Computed values

With GGA-PBEsol, we obtain for Ge5CdSe4Te2 [Pmm2] a mean density of states in a window of roughly ±0.4 eV centred on E$_{F}$ of 0.368 states/eV per atom.

Calculations on CoPt7 [Fm-3m] (spins ferromagnetic) with r²SCAN yield a mean density of states in a window of roughly ±0.4 eV centred on E$_{F}$ of 0.963 states/eV per atom, a DOS spin polarization near E$_{F}$ of -15.15 % and a maximum local spin moment of 2.363 μ_B.

With GGA-PBEsol, we obtain for monoclinic barium yttrium carbide (Ba$_{5}$YC$_{6}$) [C2/m, monoclinic] (uniaxially strained by -1.5% along [010]) a mean density of states in a window of roughly ±0.4 eV centred on E$_{F}$ of 1.151 states/eV per atom, an elastic strain energy of 0.522 meV per atom and a σ (uniaxial, tension positive) of -0.405 GPa.

Calculations on orthorhombic Co-Al compound Co$_{5}$Al$_{7}$ [Amm2, orthorhombic] with HSE12 yield a mean density of states in a window of roughly ±0.4 eV centred on E$_{F}$ of 0.229 states/eV per atom, a DOS spin polarization near E$_{F}$ of -18.20 % and a maximum local spin moment of 1.738 μ_B.

Calculations on Co2CuPtTi2Si6 [Pm] (on the lattice of Co2CuPtNi2Si6) with GGA-PBEsol yield a mean density of states in a window of roughly ±0.4 eV centred on E$_{F}$ of 0.443 states/eV per atom.

Calculations on Si3C2Ge [Cm] (-0.75% biaxial strain in the (001) plane) with GGA-PBEsol yield a mean density of states in a window of roughly ±0.4 eV centred on E$_{F}$ of 0.137 states/eV per atom, an elastic strain energy of 1.299 meV per atom and a mean in-plane stress σ$_{∥}$ (positive = tensile) of -1.887 GPa.

Calculations on tetragonal Pd-Au-Tl compound Pd$_{2}$AuTl [P4/mmm, tetragonal] with r²SCAN yield a mean density of states in a window of roughly ±0.4 eV centred on E$_{F}$ of 0.351 states/eV per atom.

Calculations on triclinic Pt-Cu-Sn-Pb compound Pt$_{6}$Cu$_{8}$SnPb [P-1, triclinic] with r²SCAN yield a mean density of states in a window of roughly ±0.4 eV centred on E$_{F}$ of 0.324 states/eV per atom.